Q: What does r²SCAN give for orthorhombic In3GaAl2As6 (indium gallium aluminum arsenide) [#25]?
A: The me* is 0.06 m_e.